Calculated properties

Compound; System; Functional; Remark; Minimum harmonic wavenumber among the band's modes [1/cm]; Harmonic frequency ω of the band's highest-frequency mode [1/cm]
OH-terminated amorphous SiO2 (4.1 OH nm⁻²); band of the O-H stretch of hydrogen-bonded OH bonded to Si (2 modes per cell) at the reacting site before the step O-H* + O-MoOCl3* → (O)2MoOCl2* + HCl (earlier: MoOCl4 binds at O-H and loses Cl as HCl), in-plane cell area of 1.5 nm²; r2SCAN+rVV10; "such values missed their lab check in r2SCAN+rVV10; one small patch, and a learned potential made the glass"; 3607; 3612